First-principles data

GaInS3 (Cmc21, orthorhombic), +2.4% biaxial strain in (010), no Poisson relaxation by rev-vdW-DF2 => electron band mass 0.17 m0
NbTl3O4 (I-42m, tetragonal) by mBJ => electron band mass 0.89 m0
Ag3K2RbC6 (C2/m, monoclinic) by HSE => electron band mass 0.61 m0
ordered Ca2Sn0.5Ge0.5Se3 (C2/m, monoclinic) by HSE (remark: doubtful) => electron band mass 0.16 m0
ordered Cu3VS2Te0.5Se1.5 (Cm, monoclinic), ε_biax = +0.5% in the (001) plane by GGA-PBEsol (remark: doubtful) => electron band mass 1.45 m0
BiCu2YO2Se2 (Cm, monoclinic) by r²SCAN => electron band mass 0.34 m0
ZrS3 (Cmcm, orthorhombic), +1.5% strain applied along the [001] axis by LDA => electron band mass 0.74 m0
AgSeO2F (P21/m), on the lattice of NaSeO2F by GGA-PBEsol => electron band mass 1.18 m0
PbH3Br (Cmc21, orthorhombic), at a pressure of 7.5 GPa by r2SCAN-L => electron band mass 0.28 m0
ordered Sr2Li2As0.5P0.5Bi (P-6m2, hexagonal) by GGA-PBEsol => electron band mass 0.38 m0
ordered YSc0.5In0.5N2 (Cmmm, orthorhombic) by GGA-PBEsol => electron band mass 0.25 m0
MgS (P3m1, trigonal) by r2SCAN+rVV10 => electron band mass 0.27 m0
Bi3AsS2Te4 (R3m, rhombohedral), at the lattice parameters of Bi3SbS2Te4 by rev-vdW-DF2 (remark: doubtful: the gap is so narrow that the bands may be inverted) => electron band mass 0.15 m0
NaC9H7O7 (P-1), -1.5% uniaxial strain along [001], other dimensions held by LDA (remark: doubtful) => electron band mass 8.62 m0
AlIn3YN5 (Imm2, orthorhombic) by r²SCAN => electron band mass 0.13 m0
Be7CdS5Se3 (P3m1, trigonal) by WC => electron band mass 0.50 m0